Formula	Symmetry	Case	Method	Remark	Result	experimental value
Mn2FeAl3	P4/mmm	(101) surface, 8.1 Å film	PBEsol+DMFT	-	max. long-lived d moment (PM state) 3.630 μ_B; largest unscreened (instantaneous) d-shell local moment 3.752 μ_B	-
BiSb2GaTe6	Cm	neutral tellurium-site vacancy (site 5 of 6), pure-element reservoirs, 30-atom supercell	vdW-DF2	doubtful: it includes the strain energy of another functional's geometry	defect formation energy 0.75 eV	-
Mn3Ga4(10-11) slab	R-3m	thickness t = 3.5 Å	HISS	doubtful	DOS near EF (about ±0.2 eV) 0.397 states/eV per atom; spin polarisation of the electronic states near the Fermi level 7.08 %	-
BaSr4Zn	P4/mmm	-	r²SCAN+SOC	-	formation enthalpy -0.04 eV per atom	-
LaNi4Zn2	I4/mmm	-	r²SCAN	-	formation enthalpy -0.21 eV per atom	-
MgNbIrNi	F-43m	Ru substituting for Ir, 1 in 8	GGA-PBEsol	-	DOS near EF (about ±0.4 eV) 0.851 states/eV per atom	-
cotunnite hafnium oxide(010) slab	Pnma	thickness t = 4.9 Å	HISS+SOC	-	electron affinity (EA) 2.22 eV	HfO2 (phase not stated): electron affinity = 2.7 eV
Ta2Mn3Ge	R-3m	-	HSE12s	-	DOS near EF (about ±0.4 eV) 0.658 states/eV per atom; spin polarisation of the electronic states near the Fermi level 14.76 %; largest atomic spin magnetic moment 3.931 μ_B	-
GaBN2	P3m1	-	HSE	-	atomic volume 8.5 Å³/atom	-
epsilon1-copper germanide(100) slab	-	thickness t = 10.4 Å	r²SCAN	-	theoretical bandgap energy 0.00 eV	-
Ca2AgN	Cmcm	neutral nitrogen-site vacancy, pure-element reservoirs, 32-atom supercell	r²SCAN	doubtful	defect formation energy 2.04 eV	-
KMnSbI6	P312	neutral interstitial potassium, calculated in a cell of 27 atoms	HSE	doubtful: the moment doesn't fit the electron count, so bands are partly filled on this k-mesh	theoretical largest spacing between adjacent energy levels near the Fermi level 2.827 eV; theoretical energy separation between the highest filled and lowest empty states 0.000 eV; cell spin magnetic moment 14.75 μ_B; largest atomic spin magnetic moment 4.641 μ_B	-
InSeS	P2_1/c	indium-site cadmium, 1-in-8 replacement	optB88-vdW	doubtful: it includes the strain energy of another functional's geometry	energy of substitution 0.82 eV	-
Sr5CaZn6	Cmmm	(010) surface, 8.0 Å film	HSE	-	work function Φ 2.68 eV	-
Au2Zn3(10-10) slab	P-3m1	thickness t = 11.1 Å	HSE	-	work function Φ 4.38 eV	-
Sr2Ag2In	C2/c	(010) surface, 6.1 Å film	HSE12s	doubtful: it includes the strain energy of another functional's geometry	surface energy per unit area 0.65 J/m^2	-
MgAuCu2(100) slab	I4/mmm	thickness t = 5.8 Å	r²SCAN+SOC	doubtful: it includes the strain energy of another functional's geometry	surface energy per unit area 1.31 J/m^2	-
Zr3Pt	Pm-3n	-	GGA-PBEsol	-	atomic volume 19.5 Å³/atom	-
Heusler Ni2CuSb	-	-	MS-B86bl	-	DOS near EF (about ±0.2 eV) 0.484 states/eV per atom; mean Fermi velocity ⟨vF⟩ 6.563 10⁵ m/s	-
Ca4Zn3Sn	R-3m	-	r²SCAN	-	formation enthalpy -0.37 eV per atom	-
RuIr3	R-3m	-	BLYP	-	DOS near EF (about ±0.2 eV) 0.939 states/eV per atom; mean Fermi velocity ⟨vF⟩ 6.424 10⁵ m/s	-
GdSn2(010) slab	Cmcm	thickness t = 8.1 Å	PBEsol+U+SOC	-	work function Φ 4.10 eV	-
Au2SnSb2	R-3m	-	r²SCAN	-	formation enthalpy -0.04 eV per atom	-
InBiTe(010) slab	Pnma	thickness t = 8.9 Å	r²SCAN	-	surface energy per unit area 0.53 J/m^2	-
arsenic pentasulfide	C2/c	sulfur-site selenium (site 2 of 3), 5% Se doping	r²SCAN+D3(BJ)	-	unit-cell parameter a 14.27 angstrom; lattice parameter b 8.646 angstrom; lattice constant c 6.224 angstrom; average distance from the dopant site to its nearest neighbor 2.134 angstrom; relative change in volume per atom 0.825 %	-
PdAgSn2	-	(11-20) film, about 10 Å thick	GGA-PBEsol	-	DOS near EF (about ±0.2 eV) 0.438 states/eV per atom	-
NbPtGe	Pnma	-	HSE	doubtful: it includes the strain energy of another functional's geometry	formation enthalpy -0.69 eV per atom	-
Ge2SiN4	I41/amd	Ga substituting for Ge, 1 in 8	MACE-MPA-0 (machine-learned potential)	-	energy of substitution -0.56 eV	-
Ba3CaSe4	Cmmm	-	r²SCAN	-	formation enthalpy -2.33 eV per atom	-
Ti2Mo	I4/mmm	-	HSE	-	theoretical bandgap energy 0.00 eV	-
TaCo2	Fd-3m	In substituting for Co, 1 in 16	HSE	doubtful	energy of substitution 0.14 eV	-
LiAgSc2Se4	I-4	-	HSE	-	average electron effective mass 0.99 mₑ	-